DFT results

compound & space group & system & functional & phonon-limited resistivity at 77 K by Ziman's formula in r2SCAN, with any correction for spin-orbit coupling [μΩ cm] \\
\hline
ScHf2B2N2 & R-3m, no. 166 & spin-orbit: if heavy & the Boltzmann equation for a metal (r2SCAN, scaled by Ziman's formula, with PBEsol's spin-orbit correction) & 0.86 \\
Ir2P & Fm-3m & spin-orbit: if heavy & the Boltzmann equation for a metal (r2SCAN, scaled by Ziman's formula, with PBEsol's spin-orbit correction) & 0.86 \\
Li3Pt4Ge & R-3m & spin-orbit: if heavy & the Boltzmann equation for a metal (r2SCAN, scaled by Ziman's formula, with PBEsol's spin-orbit correction) & 0.93 \\
CaPt2B & P6_222, no. 180 & spin-orbit: if heavy & the Boltzmann equation for a metal (r2SCAN, scaled by Ziman's formula, with PBEsol's spin-orbit correction) & 11.42 \\
Mg3Ta5Au4 & P4/mmm & spin-orbit: if heavy & the Boltzmann equation for a metal (r2SCAN, scaled by Ziman's formula, with PBEsol's spin-orbit correction) & 8.65 \\
MoReAl2Si2 & P4mm, no. 99 & spin-orbit: if heavy & the Boltzmann equation for a metal (r2SCAN, scaled by Ziman's formula, with PBEsol's spin-orbit correction) & 11.88 \\
TaSiTe & P4/nmm & spin-orbit: if heavy & the Boltzmann equation for a metal (r2SCAN, scaled by Ziman's formula, with PBEsol's spin-orbit correction) & 6.42 \\
BaPt3Zn2 & P6/mmm, no. 191 & spin-orbit: if heavy & the Boltzmann equation for a metal (r2SCAN, scaled by Ziman's formula, with PBEsol's spin-orbit correction) & 2.57 \\
TaMo2 & P-3m1, no. 164 & spin-orbit: if heavy & the Boltzmann equation for a metal (r2SCAN, scaled by Ziman's formula, with PBEsol's spin-orbit correction) & 0.60 \\
BiTh3Te2 & P4/mmm, no. 123 & spin-orbit: if heavy & the Boltzmann equation for a metal (r2SCAN, scaled by Ziman's formula, with PBEsol's spin-orbit correction) & 5.79 \\
Ta4C3 & C2/m, no. 12 & spin-orbit: if heavy & the Boltzmann equation for a metal (r2SCAN, scaled by Ziman's formula, with PBEsol's spin-orbit correction) & 3.99 \\
L12 TaIr3 & Pm-3m, no. 221 & spin-orbit: if heavy & the Boltzmann equation for a metal (r2SCAN, scaled by Ziman's formula, with PBEsol's spin-orbit correction) & 1.38 \\
Sc2HfTaCN3 & P4mm, no. 99 & spin-orbit: if heavy & the Boltzmann equation for a metal (r2SCAN, scaled by Ziman's formula, with PBEsol's spin-orbit correction) & 3.20 \\
Fe4Co3IrAl5Si3 & R3m, no. 160 & spin-orbit: if heavy & the Boltzmann equation for a metal (r2SCAN, scaled by Ziman's formula, with PBEsol's spin-orbit correction) & 0.22 \\
Na2AgSb2 & C2/m, no. 12 & - & the Boltzmann equation for a metal (r2SCAN, scaled by Ziman's formula, with PBEsol's spin-orbit correction) & 10.21 \\
hexagonal ditantalum nitride & P-31m, no. 162 & - & the Boltzmann equation for a metal (r2SCAN, scaled by Ziman's formula, with PBEsol's spin-orbit correction) & 5.38 \\
Ni2SbAs & Pmmn, no. 59 & spin-orbit: if heavy & the Boltzmann equation for a metal (r2SCAN, scaled by Ziman's formula, with PBEsol's spin-orbit correction) & 2.60 \\
Zr2SnGeTe2 & P4/nmm, no. 129 & spin-orbit: if heavy & the Boltzmann equation for a metal (r2SCAN, scaled by Ziman's formula, with PBEsol's spin-orbit correction) & 7.76 \\
K2AgAu2 & Immm, no. 71 & spin-orbit: if heavy & the Boltzmann equation for a metal (r2SCAN, scaled by Ziman's formula, with PBEsol's spin-orbit correction) & 2.80 \\
Zr2WN2 & I4/mmm & spin-orbit: if heavy & the Boltzmann equation for a metal (r2SCAN, scaled by Ziman's formula, with PBEsol's spin-orbit correction) & 1.95 \\
LaThAs2 & P4/mmm, no. 123 & spin-orbit: if heavy & the Boltzmann equation for a metal (r2SCAN, scaled by Ziman's formula, with PBEsol's spin-orbit correction) & 3.24 \\
Hf2TaBe2Ge2 & Immm, no. 71 & spin-orbit: if heavy & the Boltzmann equation for a metal (r2SCAN, scaled by Ziman's formula, with PBEsol's spin-orbit correction) & 2.81 \\
ScHfAu4 & P4/mmm & spin-orbit: if heavy & the Boltzmann equation for a metal (r2SCAN, scaled by Ziman's formula, with PBEsol's spin-orbit correction) & 3.97 \\
CaThH4 & P4/mmm & spin-orbit: if heavy & the Boltzmann equation for a metal (r2SCAN, scaled by Ziman's formula, with PBEsol's spin-orbit correction) & 3.67 \\
hexagonal rhenium diboride & P6_3/mmc, no. 194 & spin-orbit: if heavy & the Boltzmann equation for a metal (r2SCAN, scaled by Ziman's formula, with PBEsol's spin-orbit correction) & 0.51 \\
Ir4ZnAl3 & Im-3m & spin-orbit: if heavy & the Boltzmann equation for a metal (r2SCAN, scaled by Ziman's formula, with PBEsol's spin-orbit correction) & 0.40 \\
Ti2ReSi6 & C222, no. 21 & spin-orbit: if heavy & the Boltzmann equation for a metal (r2SCAN, scaled by Ziman's formula, with PBEsol's spin-orbit correction) & 2.80 \\
ScHfB4 & Immm, no. 71 & spin-orbit: if heavy & the Boltzmann equation for a metal (r2SCAN, scaled by Ziman's formula, with PBEsol's spin-orbit correction) & 0.37 \\
V2ReTc & Fm-3m, no. 225 & spin-orbit: if heavy & the Boltzmann equation for a metal (r2SCAN, scaled by Ziman's formula, with PBEsol's spin-orbit correction) & 0.99 \\
Pd3AuBi8 & R-3, no. 148 & - & the Boltzmann equation for a metal (r2SCAN, scaled by Ziman's formula, with PBEsol's spin-orbit correction) & 17.90 \\
Hf2PbB & P6_3/mmc, no. 194 & spin-orbit: if heavy & the Boltzmann equation for a metal (r2SCAN, scaled by Ziman's formula, with PBEsol's spin-orbit correction) & 2.86 \\
Mg4PdPtAg2 & P4/mmm, no. 123 & spin-orbit: if heavy & the Boltzmann equation for a metal (r2SCAN, scaled by Ziman's formula, with PBEsol's spin-orbit correction) & 1.14 \\